Calculated properties

| formula | space group | system | theory | remark | result |
|---|---|---|---|---|---|
| RuAl8 | - | (100) film, about 13 Å thick ({110} on the underlying cubic axes), with Co for the outermost Al | N12 | - | density of states N(E) averaged over approximately EF ± 0.2 eV 0.748 states/eV per atom; spin polarization P close to the Fermi level -6.03 %; maximum site-projected spin moment 0.528 Bohr magnetons |
| Al2GaInN4 | #156 | v_In^0 (site 2 of 2), 48-atom cell | DFT-PBEsol | doubtful: the moment doesn't fit the electron count, so bands are partly filled on this k-mesh | theoretical largest gap near EF 0.361 eV; theoretical E_gap (HOMO-LUMO) 0.000 eV |
| LuSn2 | #63 | (001) face, 10.6 Å film | DFT-r2SCAN | - | work function φ 3.99 eV |
| Ga2HgSe3Te | #1 | v_Ga^0 (site 2 of 2), 35-atom cell | DFT-HSE06 | - | average displacement of first-nearest-neighbor atoms away from the defect site -0.498 Å; largest host-atom relaxation distance 0.980 Å |